DFT results

Crystal; System; Functional; Remark; Result
gas-phase reaction Al(N(CH3)2)2Cl → AlH(N(CH3)2)Cl + CH3NCH2; -; transition-state theory on CCSD(T)//PBE0-D3(BJ) with Lindemann falloff; the same calculation in ωB97M-V missed its lab check on main-group rates; log10 k(T, p) in s⁻¹ for T = 300 °C, p = 100 Pa, bath gas N2 -3.0
gas-phase reaction Al(C2H5)2(CH3O) → AlH(C2H5)2 + HCHO; -; transition-state theory on ωB97M(2)//PBE0-D3(BJ) with Lindemann falloff; "the same calculation in ωB97M-V missed its lab check on main-group rates; the saddle lies below the separated products"; log10 k(T, p) in s⁻¹ for T = 300 °C, p = 100 Pa, bath gas N2 -4.3
outward N diffusion at Al3Sc(111) (Al/Sc termination); 1.1 N atoms/nm², from its most stable site up to 2.15 Å deep to that on the surface; RPBE + harmonic transition-state theory on rescaled rev-vdW-DF2 geometries and vibrations; not checked against measurements; "log₁₀ k (T = 200 °C, k in s⁻¹) 9.0; log₁₀ k (T = 300 °C, k in s⁻¹) 9.6; log₁₀ k (T = 400 °C, k in s⁻¹) 10.1"
amorphous SiBCN (hydrogen content 8 at.%, cell composition Si28B24N54C8H10); reaction Si-N + H2 → Si-H + H-N of one molecule with one Si-N bond, at one 1.97 Å bond picked for a low transition state, with the attacked Si bonded to 4 N, and the leaving N to 1 B and 3 Si at angles of 82°, 106° and 126° to the bond; transition-state theory on r²SCAN+rVV10; "not checked against measurements; the glass is a bond-switching model; this glass's gap and easiest reactions may be those of defects; may be several orders of magnitude too high; no tunnelling or back reaction"; "log10 of the rate constant in s⁻¹ from the pre-reaction complex at 25 °C -6.1; log10 of the reaction rate per bond in s⁻¹ at 25 °C, in equilibrium with the gas at 1 bar -8.5"